Simulation summary

r2SCAN+rVV10 gives the reaction Si-O + H2 → Si-H + H-O of one molecule with one Si-O bond in amorphous Si₄₀O₇₀ cell representing SiOₓ at x = 1.75 (Si–O site (1.63 Å, chosen for a low product energy), transition state: attacked Si bonded to 4 O, leaving O to 2 Si, angle 139° relative to the bond) (remark: the glass is a bond-switching model) an imaginary vibrational frequency with the remaining glass atoms frozen of 1084 cm^-1, a Si–O distance (attacked atom to leaving atom) of 1.93 Å, a distance between the attacked Si and the attacking H of the molecule of 1.66 Å, a distance between the molecule's attacking and transferred hydrogen atoms of 1.05 Å and a r(leaving O···transferred H) of 1.19 Å.
RPBE on r2SCAN geometries gives Co on Sc's site in ScAl in Pm-3m a μ(Co) of 0.04 μ_B.
CCSD(T)//ωB97X-D3(BJ) predicts that the gas-phase protolysis ZrCl3F + HF → ZrCl2F2 + HCl (remark: the same calculation in ωB97M-V missed its lab check on activation energies; its basis overbinds saddles with such heavy atoms, so the barrier is probably too low) has a singlet TS enthalpy relative to isolated reactants (T = 298 K) of -0.9 kJ mol⁻¹.
rev-vdW-DF2 gives an ordered monolayer of the sulfonic acid C18H38O3S (R-SO3H → RSO3* + ½ H2, R = octadecyl) on bare Pt(111) (5 molecules per nm², 1 per cell) (remark: this kind of calculation missed its lab check; includes a rearrangement of the surface) a SAM thickness (uncoated surface's top atom to molecules' top atom, H atoms excluded) of 22.3 Å.
r2SCAN+rVV10 on r2SCAN geometries gives cleavage through a sheet of Y on Ir sites in the (111) plane of Ir in Fm-3m (3.91 Y per nm² or 1 per 4 primitive cells of the plane, neutral cell, cut between atomic planes 2.22 Å apart) (remark: the same calculation in r2SCAN missed its lab check) a change in relaxed work of separation per Y atom (bulk-to-surface segregation energy, negative if embrittling) of -1.93 eV and a relative change in relaxed work of separation with respect to the pure crystal of -20.5 %.
ωB97M-V/SMD//B3LYP-D4 gives the third transition state in the aqueous cleavage of the Si-Si bond of Si(OH)F-Si on an edge of a ten-atom cage cut from silicon and capped with H, as on a (100) face (a cluster model of silicon) by water (helped by NH3) (3 further explicit waters, etchant at 1 mol/L, associative path; at this point: H transfer) a charge of the central Si in Knizia's intrinsic atomic orbital scheme of 1.58 e and a partial charge on the leaving silicon from intrinsic atomic orbital analysis of -0.21 e.
r2SCAN meta-GGA gives an O atom (bonded to 3 Ga; 2.92 Å from the defect) at an O vacancy (charge 0; the missing O was bonded to 1 In and 2 Ga; nearest metals Ga at 1.6 Å, Ga at 2.1 Å, In at 2.2 Å, Ga at 3.0 Å and Ga at 3.3 Å) in non-crystalline In-Ga oxide of metal composition In:Ga = 1:5 (remark: not checked against measurements; a learned potential made the glass; with the core hole its sign may differ) an initial-state O 1s core-level binding energy shift relative to the O average in the defect-free film of -0.28 eV and an O 1s binding energy shift without final-state effects, relative to the same atom in the absence of the defect of -0.11 eV.
rev-vdW-DF2 predicts that SiCl4 adsorbed on Si-terminated tetragonal WSi2(112) precovered with 8.0 Cl per nm² (1.24 nm² cell) (remark: this method missed its lab check on clean surfaces; the surface itself rearranges; the layer has a lower arrangement that the search missed; may include a further rebuilding of the surface) has an adsorbate binding energy (negative = attractive) of -0.34 eV and a change in adsorbate binding energy from the clean surface (positive = weakened, negative = strengthened) of 0.07 eV.
r2SCAN+rVV10//rev-vdW-DF2 predicts that MoOF₄* dissociation to MoOF₃* + F* on O/Mo(110) with 10.7 O atoms/nm² (in-plane cell area 1.12 nm²) (remark: the same calculation in rev-vdW-DF2 missed its lab check on clean surfaces' barriers; the layer rearranges into a higher form than its reference, and a lower one may exist; the layer has a lower arrangement that the search missed) has an Ea of the reverse step, with the products adsorbed apart as the reference of 1.37 eV.
transition-state theory on r2SCAN+rVV10 predicts that one triplet O2 molecule in B/P co-doped amorphous silica (3 B and 2 P per 14 Si, Si₂₈B₆P₄O₇₅ supercell) (at one cell's bottleneck, in a ring of 5 Si, 3 B, 2 P and 10 O atoms, centred 2.05 Å from the nearest atom of the undisturbed glass, closest contact O to B 2.48 Å) (remark: not checked against measurements; the glass is a bond-switching model; the search can miss sites where the gas takes an electron or reacts; uncertain by an order of magnitude or more; a real film may be far more permeable) has a base-10 logarithm of the gas permeability of that cell in mol/(m·s·Pa) at 25 °C in the dilute limit of -27.6, a base-10 logarithm of the gas permeability of that cell in mol/(m·s·Pa) at 200 °C in the dilute limit of -22.9, a base-10 logarithm of the gas permeability of that cell in mol/(m·s·Pa) at 400 °C in the dilute limit of -20.4 and a base-10 logarithm of the gas permeability of that cell in mol/(m·s·Pa) at 900 °C in the dilute limit of -17.9.
HSE06 hybrid DFT gives silicon-site technetium in beta-Si₃N₄ (total spin moment of 0 μB in the -1 charge state and 1 μB in the -2 charge state) a generalized coordinate change ΔQ, charge states -1/-2 of 2.31 amu^½ Å and a largest shift in atomic position between the relaxed -1 and -2 charge states of 0.22 Å.
HSE06 on r2SCAN+rVV10 geometries predicts that rock salt ZnO with Li on 4.17% of the cation sites and Sc on 4.17% of the cation sites (stress-free, one quasi-random Zn44Li2Sc2O48 cell) (remark: the same calculation in r2SCAN+rVV10 missed its lab check) has a relative energy with respect to the wurtzite phase of 209.9 meV per formula unit.
rev-vdW-DF2 predicts that trigonal HfS₂ in No. 164 (1T phase, slip plane (0001), shear direction [21̄1̄0], remaining stresses relaxed to zero) (remark: not checked against measurements; the indices depend on the axes' setting, which may be turned 180° about c from the usual one) has a shear strain (engineering) at peak stress of 8.7 %.
RPBE-D3//r2SCAN+rVV10 predicts that clean monoclinic HfO₂(001) substrate after RuO₄ adsorption (coverage 0.95 × 10¹⁴ cm⁻², molecular state) (remark: not checked against measurements; the surface is metastable, as it has a lower form; a bond of the surface opens) has an electronic adsorption energy ΔE_ads, exothermic negative of -1.23 eV.
r2SCAN+rVV10 predicts that an unsupported (100) nanosheet of 6 cation layers taken from the Pbcn polymorph of GeO₂ (isostructural with α-PbO₂) (indexed in a 4.3 × 5.3 × 4.8 Å basis, double-sided H₂O adsorption, 3 per side per 25 Å² cell) (remark: this method missed its lab check) has a surface energy σ (mean of both faces, relative to the crystal and free H2O at 0 K) of -0.69 J/m^2 and a total-energy change on adsorption per H₂O added to the pristine slab (negative if stabilizing) of -1.477 eV.
r2SCAN+rVV10 gives Si(OEt)4 adsorbed on bare Cu(100) (coverage 0.99 × 10¹⁴ cm⁻², molecular state) a shortest interfacial O-Cu bond, adsorbate O to substrate Cu of 2.23 Å, a largest C-O bond length change, adsorbed minus free molecule of 0.030 Å and a largest Si-O bond length change, adsorbed minus free molecule of 0.024 Å.